r2SCAN+rVV10 predicts that Ba1 S2 Sn1 (C2/c) (remark: the crystal is unstable) has an energy to give off solid S of 1.04 eV per S atom. r²SCAN predicts that Mn1 N2 (C222) has a density of 3.51 g/cm³, an energy above competing phases of 413 meV/atom and a cohesive energy of 4.25 eV/atom. r²SCAN predicts that Ni1 O2 Rb1 (I-42d) has a share of O p in the valence edge of 52 %. r²SCAN predicts that Cr4 Mn2 S7 Se1 (R3m) has a density of 3.93 g/cm³, an energy above competing phases of 1 meV/atom and a cohesive energy of 4.19 eV/atom. r²SCAN gives Be2 Cu1 Ni6 (Immm) a formation energy of -0.08 eV/atom. r2SCAN+rVV10 predicts that Cs2Se (P42/mnm) has a net magnetic moment of 0.00 μB/atom. r²SCAN gives Mn2 O12 Pr1 Sb3 (P2) a volume of 12.8 Å³/atom. r²SCAN gives Co1 Li1 S2 Tl1 (I-4m2) a largest atomic moment of 2.25 μB, a magnetisation of 0.00 T and a lead of parallel spins over the best other order of -115 meV per magnetic atom. r²SCAN gives CrS (Fm-3m) a formation energy of -0.89 eV/atom. Measurements on CrS (phase not stated) find a formation enthalpy of -0.8069 eV/atom (298 K). HSEsol gives Cu2 K1 Nb1 S4 (Ama2) a formation energy of -0.97 eV/atom. GGA-PBE predicts that C1 Na2 O3 (P-1) has a formation energy of -1.73 eV/atom. When C1 Na2 O3 (C2/m) is measured, the formation enthalpy is -1131 kJ/mol (298 K). HSE gives Be2 F8 Hg1 Tl2 (R-3m) a calculated least direct gap of 3.93 eV.